Calculated properties

formula; symmetry; method; remark; highest-frequency Γ mode without LO–TO splitting [cm^-1]
Ag₂Ga₂SeSTe₂; P1; HSE06; without LO-TO splitting; 325